Calculated properties

Task: estimate the ωB97M-V//PBE0-D3(BJ) result for the gas-phase reaction In(NMe2)2(OH) → In(NMe2)(OH) + NMe2 (remark: not checked against measurements).
Answer: bond dissociation enthalpy at 298 K 227.6 kJ/mol, Gibbs energy of reaction at 298 K and 1 bar 174 kJ/mol, Gibbs energy of reaction at 500 K and 1 bar 135 kJ/mol and Gibbs energy of reaction at 700 K and 1 bar 97 kJ/mol

Task: estimate the ωB97M(2)//PBE0-D3(BJ) result for the gas-phase reaction CF4 → CF3 + F.
Answer: bond dissociation enthalpy at 298 K 539.4 kJ/mol

Task: estimate the PBE0-D3(BJ) result for the gas-phase reaction FeCpI(CO)2 → FeI(CO)2 + Cp (remark: not checked against measurements; a ground state's spin is unsure).
Answer: bond dissociation enthalpy at 298 K 271.5 kJ/mol and reaction entropy at 298 K and 1 bar 240 J/(mol K)

Q: What does CCSD(T)//PBE0-D3(BJ) give for the gas-phase reaction WOF4 → WOF3 + F?
A: The bond dissociation enthalpy at 298 K is 538.3 kJ/mol.

Q: What does ωB97M-V//PBE0-D3(BJ) give for the gas-phase reaction TaI2 → TaI + I (remark: a ground state's spin is unsure; spin-orbit coupling is treated only roughly)?
A: The bond dissociation enthalpy at 298 K is 361.9 kJ/mol, the Gibbs energy of reaction at 298 K and 1 bar is 326 kJ/mol, the Gibbs energy of reaction at 500 K and 1 bar is 300 kJ/mol and the Gibbs energy of reaction at 700 K and 1 bar is 274 kJ/mol.

Q: What does ωB97M(2)//PBE0-D3(BJ) give for the gas-phase reaction Hf(OMe)4(NHMe2) → Hf(OMe)4 + HNMe2 (remark: not checked against measurements)?
A: The bond dissociation enthalpy at 298 K is 78.8 kJ/mol.

Q: What does PBE0-D3(BJ) give for the gas-phase reaction SnCl3(NiPr2) → SnCl3 + NiPr2 (remark: not checked against measurements)?
A: The bond dissociation enthalpy at 298 K is 230.7 kJ/mol and the reaction entropy at 298 K and 1 bar is 195 J/(mol K).

Q: What does ωB97M(2)//PBE0-D3(BJ) give for the gas-phase reaction HfCp2(NEtMe)2 → HfCp2(NEtMe) + NEtMe (remark: not checked against measurements)?
A: The bond dissociation enthalpy at 298 K is 323.9 kJ/mol.

Task: estimate the PBE0-D3(BJ) result for the gas-phase reaction Ti(OMe)4(NH2Me) → Ti(OMe)4 + MeNH2 (remark: not checked against measurements).
Answer: bond dissociation enthalpy at 298 K 52.1 kJ/mol and reaction entropy at 298 K and 1 bar 172 J/(mol K)

Q: What does r²SCAN-D4//PBE0-D3(BJ) give for the gas-phase reaction SH2 → SH + H (remark: not checked against measurements)?
A: The bond dissociation enthalpy at 298 K is 372.2 kJ/mol.

Q: What does PBE0-D3(BJ) give for the gas-phase reaction Ge(CF3)Cl3 → Ge(CF3)Cl2 + Cl?
A: The bond dissociation enthalpy at 298 K is 374.3 kJ/mol and the reaction entropy at 298 K and 1 bar is 151 J/(mol K).

Task: estimate the r²SCAN-D4//PBE0-D3(BJ) result for the gas-phase reaction Sb(OMe)3 → Sb(OMe)2 + OMe (remark: not checked against measurements).
Answer: bond dissociation enthalpy at 298 K 297.8 kJ/mol

Task: estimate the CCSD(T)//PBE0-D3(BJ) result for the gas-phase reaction Si(OMe)3(acac) → Si(OMe)3 + acac (acac: acetylacetonato) (remark: not checked against measurements).
Answer: bond dissociation enthalpy at 298 K 430.9 kJ/mol

Task: estimate the r²SCAN-D4//PBE0-D3(BJ) result for the gas-phase reaction Pt(CO)3(PMe3) → Pt(CO)2(PMe3) + CO (remark: not checked against measurements).
Answer: bond dissociation enthalpy at 298 K 89.3 kJ/mol

Q: What does CCSD(T)//PBE0-D3(BJ) give for the gas-phase reaction ScCp2(tBu) → ScCp2 + tBu (remark: not checked against measurements)?
A: The bond dissociation enthalpy at 298 K is 222.4 kJ/mol.

Q: What does r²SCAN-D4//PBE0-D3(BJ) give for the gas-phase reaction CH3 → CH2 + H?
A: The bond dissociation enthalpy at 298 K is 453.6 kJ/mol.